First-principles data

formula; symmetry; system; functional; remark; result
(101) surface of α-cristobalite SiO2 with a single-silanol density of 4.9 nm⁻²; -; Zn atom (bonded to 2 O of the surface) of the adsorbed product of the step O-ZnCl* + H → O-Zn* + HCl (earlier: ZnCl2 binds at O-H and loses Cl as HCl), coverage 0.61 × 10¹⁴ cm⁻²; r²SCAN ΔSCF on r²SCAN+rVV10 geometries; "not checked against measurements; the product may have lower forms; about the mean of a spin-split line"; "Zn 2p3/2 core-level shift with respect to Zn bound to 2 Cl atoms in gaseous ZnCl2 -2.14 eV; initial-state contribution to the Zn 2p3/2 core-level shift relative to Zn bonded to 2 Cl in gas-phase ZnCl2 -1.62 eV; final-state effect on the Zn 2p3/2 core-electron binding energy shift from Zn bonded to 2 Cl in gaseous ZnCl2 -0.52 eV"
Si4O5N2 in non-crystalline form; -; reaction Si-N + H2 → Si-H + H-N of one molecule with one Si-N bond, after reaction, 1.74 Å bond chosen as representative, attacked site SiO_2N_2, leaving N bound to 3 Si at 115° and 126° to the reacting bond; r²SCAN+rVV10; a learned potential made the glass; "Si(attacked)–N(leaving) distance 3.32 Å; distance between the attacked Si and the attacking H of the molecule 1.44 Å; attacking hydrogen–transferred hydrogen separation 2.60 Å; N···H distance (leaving atom to transferred atom) 1.02 Å"
Pd(111) (clean surface); -; "Si atom (in H6NSi3; bonded to 2 H and N, and to 3 Pd of the surface; one of 3 alike) of reacted trisilylamine (split into H6NSi3 (on Pd) and 3 × H (on Pd)), coverage 0.95 × 10¹⁴ cm⁻²"; r²SCAN ΔSCF on r²SCAN+rVV10 geometries; "its lab check passed, but had no case like this; other products may be lower"; binding energy of the Si 2p3/2 photoemission line (zero at the Fermi level, calibrated using one measured line) 100.16 eV
short-circuited TiN(111)/Al0.86B0.14N(0001)/TiN(111) capacitor with a wurtzite film and Ti-terminated electrodes; -; 8 cation monolayers, zigzag-chain minority-cation order, rs-TiN epitaxially strained to the film, single-domain state; r²SCAN+rVV10; not checked against measurements; "electrode ε_2 (lower principal value, matched to film, tensile +) 1.4 %; highest eigenvalue of the in-plane strain tensor of the electrode matched to the film (tension positive) 1.7 %"
AlN (P63mc) with Pb on 2.78% of the Al sites (1.3×10²¹ cm⁻³); -; periodic array of neutral dopants, at the undoped r2SCAN lattice; DFT (r2SCAN); not checked against measurements; "mean lattice strain Δa/a on cell relaxation 0.656 %; eigenstrain along the c axis 0.852 %; relative change in lattice parameter perpendicular to c at zero stress 0.558 %; relative change in lattice parameter per unit dopant concentration 4.91 Å³; calculated lattice-strain component of ΔE_g upon doping -0.165 eV"
atomic Cl adsorbed on Si-terminated tetragonal WSi2(112) precovered with 18.5 W per nm²; -; 1.24 nm² cell; optB88-vdW//rev-vdW-DF2; "the same calculation in rev-vdW-DF2 missed its lab check on clean surfaces; the layer is metastable"; "adsorption energy ΔE_ads (exothermic negative) -5.06 eV; coverage-induced change in adsorption energy from the clean surface (positive if weaker) -1.26 eV"
amorphous In-Zn oxide (In:Zn = 1:2); -; "O atom (bonded to 2 In and 2 Zn; 2.44 Å from the defect) at an O vacancy (charge +2; the missing O was bonded to 1 In and 3 Zn; nearest metals Zn at 2.3 Å, In at 2.4 Å, Zn at 2.8 Å, Zn at 2.9 Å and Zn at 3.0 Å)"; DFT (r2SCAN); "not checked against measurements; a learned potential made the glass; without the cell's charged background, about 0.2 eV higher per unit of positive charge; with the core hole its sign may differ"; "O 1s binding energy shift in the initial-state approximation, relative to the O mean in the pristine film 0.48 eV; initial-state contribution to the O 1s binding energy shift, referenced to the same atom with no defect present 0.45 eV"
2H-tungsten diselenide; P6_3/mmc; N incorporated on the Se sublattice paired with Re incorporated on the W sublattice (NSe–ReW), 2H structure with measured lattice constants, Cs-symmetric defect in charge state 0; RPBE; -; interatomic distance d_N–W from the defect N, averaged over 2 adjacent W atoms 2.029 Å
GaN (gallium nitride); -; Ag incorporated on the Ga sublattice (AgGa), charge -1, spin 1/2, about C3v symmetry, nucleus: Ga with 4 N at 1.88 to 1.96 Å, 3.87 Å from the atom with the most spin, mean of 6 alike; r²SCAN on HSE06 geometries; -; "e²qQ/h for ⁶⁹Ga -17.7 MHz; atomic spin population (Voronoi partitioning) -0.001 electrons"
entrance-channel complex of the gas-phase BBr2NH2 + NH3 → BBr(NH2)2 + HBr protolysis; -; in the singlet electronic state; ωB97X-D3(BJ); -; "H–Br distance (bond formed in the reaction) 2.97 Å; H-Br Mayer bond order (bond formed by the reaction) 0.00"
am-Ga2O3; -; O atom (neighbours Ga at 1.83 Å (which has 4 O), Ga at 1.85 Å (4 O), Ga at 1.85 Å (4 O)), quenched, defect-free, sample ID 8; r²SCAN ΔSCF; "not checked against measurements; a learned potential made the glass"; O 1s XPS binding energy shift vs. the mean over O atoms in the defect-free film 0.63 eV
Ga_Si defect near the interface of SiO2 with the polar faces of Al0.25Ga0.75N; -; 2.3 Å into the amorphous SiO2 from interface 1, the metal face, (0001), of Al0.25Ga0.75N against SiO2, at a site bonded to 4 O, Fermi level at the VBM of Al0.25Ga0.75N, against α-Ga and Si; HISS; "one site in one model; not converged with the cell's size; a hybrid's energy for a metal is a doubtful reference; not checked against measurements"; formation energy, charge state +1 4.78 eV
bare, unpassivated (110) GaAs; -; "Si atom (in Cl3Si; bonded to 3 Cl, and to Ga of the surface) of the adsorbed product of the step Si2Cl6 → SiCl3* + SiCl3* (SiCl3 = trichlorosilyl), coverage 0.74 × 10¹⁴ cm⁻²"; r²SCAN ΔSCF on r²SCAN+rVV10 geometries; "its lab check passed, but had no case like this; the product may have lower forms"; E_B(Si 2p3/2) (adsorbate-free surface E_vac = 0, calibrated to one experimental line) 106.94 eV
reaction Rh(EtCp)(cod)* → Rh(EtCp)* + cod* on Rh(211) precovered with 7.9 O per nm²; -; 1.78 nm² cell, cod: 1,5-cyclooctadiene; RPBE//rev-vdW-DF2; "the layer rearranges into a higher form than its reference, and a lower one may exist; DFT didn't follow the whole path"; transition-state energy referenced to the vapour-phase reactant 2.39 eV
a 5-atom Mn cluster on Cu(100); -; lowest form found, unreacted with the surface; DFT (PBEsol); the same calculation in r2SCAN+rVV10 missed its lab check; "binding energy per atom relative to isolated adatoms (positive = bound) 0.46 eV; ΔE for detaching one adatom to infinite separation on the surface 0.54 eV; E_b/n relative to isolated gas-phase atoms (positive = bound) 3.50 eV; reaction energy for dissociation into adsorbed fragments of 3 and 2 atoms 0.91 eV"
amorphous In-Zn oxide (In:Zn = 5:1); -; "O atom (bonded to 3 In; to 4 In without the defect; 3.15 Å from the defect) at an O vacancy holding one H (charge -1; as H on metal; the missing O was bonded to 3 In; nearest metals In at 1.7 Å, In at 1.9 Å, In at 2.3 Å, Zn at 3.0 Å and In at 3.8 Å)"; DFT (r2SCAN); "such values missed their lab check; a learned potential made the glass; it may ionize in a larger cell; metals trap two of the electrons, and in HSE06 such forms are almost never as stable as charge +1"; "electric quadrupole coupling constant C_Q of the O-17 nucleus 4.06 MHz; electric-field-gradient (EFG) asymmetry η 0.29"
wurtzite-structure GaN containing 8.33 at.% magnesium and 8.33 at.% tin relative to total cations; -; fully relaxed, one Ga40Mg4Sn4N48 SQS, uniform switching through the layered hexagonal (P6_3/mmc) structure; DFT (r2SCAN); "the same calculation in r2SCAN+rVV10 missed its lab check; real films switch at far lower fields"; "theoretical intrinsic coercivity from the steepest slope of the polarization-reversal path, forward 35.4 MV/cm; intrinsic coercive field for backward switching, from the steepest slope of the energy path 34.2 MV/cm"
TaN (tantalum nitride); P-6m2; free-standing (0001) nanofilm (thickness 0.72 nm), 5-atomic-layer slab, Ta termination on both surfaces, ordered H overlayer adsorbed on the upper one at a coverage of 6.7 atoms/nm², 300 K, current ∥ [11-20]; DFT (r2SCAN); "not checked against measurements; magnetic here, unlike the bulk, perhaps spuriously; functionals differ widely on its moments; not relaxed again in its lowest spin state; another spin state competes"; "ballistic conductance per unit width 4.06 G₀/nm; ballistic conductance normalised to cross-sectional area 0.436 ×10¹⁵ S/m²; Sharvin conductance per unit area relative to the bulk value 12.2; (σ/τ)/(σ/τ)_bulk at equal constant τ 10.6; percentage of ballistic conductance carried by majority-spin electrons 28 %; ballistic conductance relative to the clean film along the same crystal direction 0.665"
reaction Al(N(CH3)2)(iPr-amd)* → Al(iPr-amd)* + N(CH3)2* on Al/Cu-terminated θ-CuAl2(101); -; iPr-amd: N,N'-diisopropylacetamidinate; RPBE//rev-vdW-DF2; -; energy barrier for the surface reaction from the adsorbed initial state 0.60 eV
Si(001)–HfSiO4 interface; -; "O atom (bonded to 2 Si at 1.60 to 1.68 Å with an angle of 137°; 1.6 Å from the defect's centre; 0.2 Å into the Si from the interface) at a Si dangling bond (backed by two Si and one O) (charge +1; 1.1 Å into the Si from the interface) in a stack"; HSE06 ΔSCF; "atoms' shifts narrowly missed their lab check; one small model of the interface"; O 1s binding energy shift with respect to the same atom without the defect 0.50 eV
freestanding (100)-oriented tetragonal Hf0.5Zr0.5O2 (P42/nmc) thin film with a thickness of 8 cation layers; -; indexing cell 3.6 × 3.6 × 5.2 Å, alternate-plane Hf/Zr order, adsorbate per face: 1 O as peroxide per 37 Å²; r²SCAN+rVV10; "not checked against measurements; it may have no barrier to the lower form; only metastable"; "mean bond length of oxygen with 2 cation neighbours on the face of higher vacuum level E_vac 1.99 Å; mean Bader charge q_B of oxygen with 2 cation neighbours at the face where the vacuum level is higher -1.25 e; mean bond length of oxygen with 3 cation neighbours on the face of higher vacuum level E_vac 2.12 Å; mean Bader charge q_B of oxygen with 3 cation neighbours at the face where the vacuum level is higher -1.30 e; mean bond length of peroxide O bound to 2 cations (at the face with the higher vacuum level) 2.20 Å; mean Bader charge of peroxide O bound to 2 cations (at the face with the higher vacuum level) -0.68 e"
ZrSiO4; I41/amd; N on O's site next to N on O's site, charge -1, spin 1/2, about C1 symmetry, nucleus: Si with 3 O at 1.62 to 1.63 Å and 1 N at 1.71 Å, 1.71 Å from the atom with the most spin; DD-PBE0 on HSE06 geometries; this charge is never the stable one; atomic spin population (Voronoi partitioning) 0.014 electrons
conversion of surface-bound HCHO to surface-bound HCO and one H adatom on Mo(110) with acac preadsorbed at an areal density of 2.3 nm⁻²; -; 1.75 nm² cell, acac: acetylacetonate; optB88-vdW//rev-vdW-DF2; "the same calculation in rev-vdW-DF2 missed its lab check on clean surfaces' barriers; the layer rearranges into a higher form than its reference, and a lower one may exist; the layer has a lower arrangement that the search missed"; reverse barrier referenced to the products adsorbed separately 0.70 eV
amorphous In-Ga-Zn oxide (In:Ga:Zn = 3:1:1); -; In atom (bonded to 6 O at 2.15 to 2.27 Å), defect-free, quenched sample 5; LAK on r²SCAN geometries; "such values missed their lab check, which had only other elements; a learned potential made the glass"; quadrupole coupling constant C_Q of ¹¹⁵In 200 MHz